Computed values

Task: estimate the ωB97M-V/SMD//B3LYP-D4 with 12 explicit outer waters result for the aqueous half-reaction [Ti(OH)4(H2O)2] + e⁻ ⇌ [Ti(OH)4(H2O)2]⁻ (remark: the method's mean absolute error on like measurements is 0.19 V).
Answer: standard redox potential (vs. SHE) -0.64 V